Calculated properties

the conversion of adsorbed CH₃C(CH₃)O and adsorbed oxygen into adsorbed CH₃C(CH₂)O and adsorbed OH on Cu(111) was studied in rev-vdW-DF2 (remark: this method missed its lab check; a lower minimum lies just before the saddle), where its activation barrier from the separately adsorbed reactants equals 0.10 eV.
A freestanding 0.72-nm-thick (110)-oriented thin film of Al₃Sc (scandium trialuminide) in Pm-3m (5 atomic layers, both faces Al-terminated, with 4.2 Cl atoms/nm² adsorbed in an ordered layer on the top face, 300 K, current along [1-10]) was studied in RPBE on rescaled r²SCAN geometries (remark: not checked against measurements), where its ballistic conductance per width equals 4.60 G₀/nm, its ballistic conductance per cross-sectional area equals 0.488 ×10¹⁵ S/m², its ratio to the bulk's ballistic conductance per area equals 0.868, its ratio to the bulk's conductivity (at the same constant relaxation time) equals 0.584 and its ratio to the clean film's ballistic conductance (along the same crystal direction) equals 0.742.
Within r²SCAN ΔSCF, an O atom (neighbours Ga at 2.03 Å (which has 5 O), In at 2.04 Å (4 O), In at 2.22 Å (6 O); 2.34 Å from the defect) at an O vacancy (charge +2; the missing O was bonded to 2 In and 1 Ga; nearest metals In at 2.3 Å, In at 2.5 Å, Ga at 3.0 Å, In at 3.2 Å and Ga at 3.4 Å) in amorphous InGaZnO₄ (a-InGaZnO₄) (remark: not checked against measurements; a learned potential made the glass; without the cell's charged background, about 0.2 eV higher per unit of positive charge) is found to have a core-level O 1s binding-energy shift (relative to its element's mean in the defect-free film) of 0.28 eV.
Within LDA, w-AlN:B with B at 4.17% of cation sites ((0001) film at 0% biaxial strain, one quasi-random Al46B2N48 cell) (remark: the same calculation in r2SCAN+rVV10 missed its lab check) is found to have an optical permittivity perpendicular to c of 4.49 and an optical permittivity along c of 4.70.
Within r²SCAN+rVV10, the ligand transfer F* + Zn(C2H5)2 → C2H5* + ZnF(C2H5), which hands C2H5 to a top Zn atom (originally bonded to 4 F and 1 O) on fluorinated wurtzite ZnO(10-10), with 11.9 F per nm² (1.34 nm² cell) (remark: this method missed its lab check on barriers; other bonds change too; the saddle may be that of another motion; the surface is metastable, as it has a lower form) is found to have a transition-state energy (relative to the separated reactants) of -0.55 eV and a reverse barrier (from an intermediate) of 0.17 eV.
Within RPBE, Cl at the coincidence interface of Rh(111) with N-terminated WC-type TaN(0001) (one solute atom per 1.00 nm², matched at 16:13 surface cells, rotated by 13.9°, TaN strained by 1.5% and 1.5%) (remark: the same calculation in r2SCAN missed its lab check; an idealized interface, with no sites tried inside the TaN; the fracture surfaces are metastable) is found to have a Rice-Wang change in the work of separation per solute atom (negative if embrittling) (solute on the TaN fracture surface) of -4.79 eV.
Within r²SCAN+rVV10 on rev-vdW-DF2 geometries, an ordered monolayer of the carboxylic acid C9H18O2 (R-COOH → RCOO* + ½ H2, R = octyl) on unmodified TiN (100) surface (remark: this kind of calculation missed its lab check) is found to have a packing density with the lowest energy per molecule (out of 3.2, 3.74 and 4.48) of 4.48 molecules/nm².
Within HSE06-D3//r²SCAN+rVV10, NH₃/diamond(111) with 1 ML of H atop the surface C atoms (coverage 1.14 per nm², intact) (remark: not checked against measurements) is found to have an adsorption energy (negative if bound) of -0.13 eV.
Within CCSD(T)//PBE0-D3(BJ), the gas-phase reaction SbH2(NEt2) → SbH3 + EtN=CHMe (remark: not checked against measurements) is found to have an activation enthalpy at 298 K (one step) of 262.7 kJ/mol.
Ti on Hf's site in HfO2 in Pca21 (in its lowest form at each charge) was studied in r²SCAN (remark: not checked against measurements), where its lowest principal value of the elastic dipole (positive if it expands the crystal) (charge 0) equals -7.6 eV, its middle principal value of the elastic dipole (positive if it expands the crystal) (charge 0) equals -5.7 eV and its highest principal value of the elastic dipole (positive if it expands the crystal) (charge 0) equals -3.4 eV.
Within r²SCAN+rVV10, Ce-doped antipolar orthorhombic Pbca HfO₂ with 6.25% of the cation sites occupied by Ce (clamped to the polar phase's (001) plane at 0% biaxial strain, in its own lowest orientation, one quasi-random Hf30Ce2O64 cell) (remark: not checked against measurements) is found to have an energy relative to the polar Pca21 film of -13.4 meV per formula unit.
Within ωB97M(2) with measured sublimation enthalpies and rev-vdW-DF2's formation energy of the solid, the reaction 5 Ni(tmeda)Cl2(g) + 3 AlI3(g) → Ni5Al3(s) + 4 tmeda(g) + 2 C2H2(g) + 2 HCN(g) + 9/2 I2(g) + 10 HCl(g) (tmeda: tetramethylethylenediamine) (remark: the same calculation in ωB97M-V missed its lab check) is found to have a reaction enthalpy at 298 K of 20.20 eV.